Simulation summary

Q: What does PBEsol give for Cu_2 cluster on 1L-WS2 (unreacted with the surface) (remark: the same calculation in r2SCAN+rVV10 missed its lab check)?
A: The energy of the heaped or upright form less the flat-lying form is -0.08 eV.

Task: estimate the r2SCAN+rVV10 result for an adsorbed Mo6 cluster on the basal plane of monolayer 1T-PtSe2 (unreacted with the surface) (remark: this method missed its lab check; a larger cell may hold a lower, longer shape; rests on an intact structure that is metastable against reacting with the surface; the flat form isn't level).
Answer: energy of the heaped or upright form less the flat-lying form -1.94 eV

Task: estimate the r2SCAN+rVV10 result for an adsorbed Cu3 cluster on the basal plane of monolayer 1T-SnS2 (unreacted with the surface) (remark: this method missed its lab check; a much lower form may have been missed; rests on an intact structure that is metastable against reacting with the surface).
Answer: energy of the heaped or upright form less the flat-lying form -0.27 eV

Q: What does r2SCAN+rVV10 give for Pt6 cluster adsorbed on clean TiN(100) (unreacted with the surface) (remark: this method missed its lab check; a larger cell may hold a lower, longer shape)?
A: The energy of the heaped or upright form less the flat-lying form is 0.19 eV.

Q: What does rev-vdW-DF2 give for Rh_6 on clean α-MoO3(010) (unreacted with the surface) (remark: the same calculation in r2SCAN+rVV10 missed its lab check; an atom lies within the surface)?
A: The energy of the heaped or upright form less the flat-lying form is 0.29 eV.

Q: What does rev-vdW-DF2 give for Mn_3 cluster on 1L-WSe2 (unreacted with the surface) (remark: the same calculation in r2SCAN+rVV10 missed its lab check; the heaped form may be barely stable, or a saddle)?
A: The energy of the heaped or upright form less the flat-lying form is -0.34 eV.

Task: estimate the PBEsol result for Cu5 cluster adsorbed on clean AlN(10-10) (unreacted with the surface) (remark: the same calculation in r2SCAN+rVV10 missed its lab check).
Answer: energy of the heaped or upright form less the flat-lying form 0.39 eV

Q: What does r2SCAN+rVV10 give for Mg_3 on clean α-Al2O3(0001) (unreacted with the surface) (remark: this method missed its lab check)?
A: The energy of the heaped or upright form less the flat-lying form is 1.09 eV.

Q: What does rev-vdW-DF2 give for Sb_5 cluster on 1L-MoS2 (unreacted with the surface) (remark: the same calculation in r2SCAN+rVV10 missed its lab check)?
A: The energy of the heaped or upright form less the flat-lying form is -0.79 eV.

Task: estimate the HSE06+D3(BJ)//r2SCAN+rVV10 result for Ag4 cluster adsorbed on clean InP(110) (unreacted with the surface) (remark: the same calculation in r2SCAN+rVV10 missed its lab check; an atom lies within the surface; the flat form isn't level).
Answer: energy of the heaped or upright form less the flat-lying form -0.10 eV

Q: What does RPBE give for a 4-atom silver nucleus on the clean distorted cubic TaN(100) surface (unreacted with the surface) (remark: the same calculation in r2SCAN+rVV10 missed its lab check; a soft, vacancy-free slab, unlike the real crystal)?
A: The energy of the heaped or upright form less the flat-lying form is 0.26 eV.

Q: What does PBEsol give for Cu_3/SiO2(101) (α-cristobalite, 4.9 NH2 nm⁻²) (unreacted with the surface) (remark: the same calculation in r2SCAN+rVV10 missed its lab check; may include a change of the surface itself; the surface is metastable, as it has a lower form; the flat form isn't level)?
A: The energy of the heaped or upright form less the flat-lying form is -0.11 eV.